optB88-vdW//rev-vdW-DF2 run on formation of CH2CH2I* and H* from CH3CH2I* on the Mo(110) slab with Cp preadsorbed at a surface density of 2.3 nm⁻², periodic surface cell of 1.75 square nanometres (remark: the same calculation in rev-vdW-DF2 missed its lab check on clean surfaces' barriers; any barrier to entering the layer is left out; the saddle is mainly another motion than the bond's breaking; further bonds break past the saddle; the top lies below the separated reactants or products) finished: energy of the activated complex relative to the reactant in the gas phase = -1.25 eV
optB88-vdW//rev-vdW-DF2 run on surface reaction CH3CH2I_ads → C2H5_ads + I_ads on Ru(0001) with 5.9 × 10¹⁴ cm⁻² of preadsorbed CH3, periodic surface cell of 1.02 square nanometres (remark: the same calculation in rev-vdW-DF2 missed its lab check on clean surfaces' barriers; any barrier to entering the layer is left out) finished: energy of the activated complex relative to the reactant in the gas phase = -0.92 eV